Calculated properties

According to PBE+D3(BJ), the (010) surface of GaAl2N3 [Imm2] (14.1 Å film) has an E_surf of 2.71 J/m^2.

At the WC level, CoNiSi₃V [R3m, #160] shows a computed largest Eg near the Fermi energy of 0.403 eV and a computed gap between the highest occupied and lowest unoccupied levels of 0.403 eV.

According to PBE, Br₃Cl₃Cu₂K₂ [Cm, #8] has a density of electronic states g(E) within roughly 0.4 eV on either side of the Fermi level of 0.575 states/eV per atom.

According to vdW-DF, a neutral H vacancy (site 1 of 2) in LiAlH4 [Cmm2] (under +0.75% of biaxial strain in the (110) plane, 48-atom cell) has a total magnetic moment per cell of 1 μ_B and a maximum site-projected spin moment of 0.237 μ_B.

At the PBEsol level, the (001) surface of pyrite-type PtP2 [Pa-3] (11.4 Å film) shows an E_vac − E_CBM of 5.20 eV.

At the r2SCAN+D3(BJ)-ATM level, cubic GaMo₄S₈ shows a maximum site-projected spin moment of 0.166 μ_B.

At the PBE level, matlockite ClFPb (100) (4.0 Å film) shows an E_vac − E_CBM of 3.54 eV.

According to PBE+D3(BJ), Pt₃Se₈V [P3̄m1, #164] has an a-axis lattice constant of 7.419 Å, a c lattice constant of 5.028 Å, a calculated density of 8.786 g/cc, a mean distance to the closest neighbouring atom of 2.516 Å and an average layer-to-layer distance of 5.028 Å.